First-principles data

At the vdW-DF-C09 level, orthorhombic CaS2 (space group Pna21) shows a calculated band gap of 1.9 eV.
At the r2SCANh level, Mg2CdZnS4 (space group P3m1) (P3m1 order with 30% unlike pairs) shows a calculated band gap of 3.0 eV.
At the DFT-r2SCAN level, CsCl-type InPd shows a density of states within about 0.2 eV of the Fermi level of 0.310 states/eV per atom, a mean Fermi velocity of 11.15 10⁵ m/s, a shear modulus (Hill average) of 33.96 GPa, a Young's modulus (Hill average) of 93.85 GPa, an elastic constant C11 of 153.7 GPa and an elastic constant C12 of 121.4 GPa.
At the MACE-MPA-0 (machine-learned potential) level, orthorhombic B2CaS4 (space group Cccm) shows a volume of 18 Å³/atom.